Q: What does HSE06 give for W on Ga's site near the interface of amorphous Al2O3 on amorphous InGaZnO4 (0.6 Å into the amorphous InGaZnO4 from interface 2, at a site bonded to 5 O) (remark: one site in one model; this method missed its lab check)?
A: The isotropic 183W hyperfine parameter at the most spin-polarized atom in charge state 0 is 144.3 MHz.

Task: estimate the HSE06 result for W on Si's site near the interface of SiO2 on Si3N4 (1.2 Å into the amorphous SiO2 from interface 2, at a site bonded to 1 N + 3 O) (remark: one site in one model; this method missed its lab check).
Answer: isotropic 183W hyperfine parameter at the most spin-polarized atom in charge state 0 -47.4 MHz

Task: estimate the HSE06+D3(BJ) result for W_Hf near the a-HfO2/monolayer WSe2 interface (1.8 Å deep in the a-HfO2 layer measured from interface 1, bonded to 5 O) (remark: one site in one model; this method missed its lab check).
Answer: isotropic 183W hyperfine parameter at the most spin-polarized atom in charge state -1 100.5 MHz